Computed values

crystal	symmetry	theory	remark	ΔE$_{f}$ [eV/atom]
Cs$_{2}$Sc$_{2}$As$_{2}$O	I4/mmm	LDA	doubtful: it includes the strain energy of another functional's geometry	-1.75
La$_{2}$YIn$_{3}$Te$_{6}$	C2/m	GGA-PBEsol	-	-0.98